{"compound": "monoclinic titanium tin oxide Ti3SnO8", "space_group": "P2", "system": "+0.75% axial strain in the [100] direction", "method": "r2SCANh", "calculated VBM–CBM gap [eV]": 3.73}
{"compound": "tetragonal ordered Ba2.5Sr0.5LaIn4", "space_group": "I4/mmm", "system": "(100) biaxial strain, ε = +1%", "method": "r2SCAN", "calculated VBM–CBM gap [eV]": 0.00}
{"compound": "rhombohedral ordered AlP0.125As0.625Sb0.25", "space_group": "R3m", "system": "(11-20) biaxial strain, ε = +0.5%", "method": "HSE06", "calculated VBM–CBM gap [eV]": 1.10}
{"compound": "tetragonal scandium silver copper fluoride ScAgCu2F8", "space_group": "I-4", "system": "(001) biaxial strain, ε = +2.4%", "method": "PBE0", "calculated VBM–CBM gap [eV]": 3.92}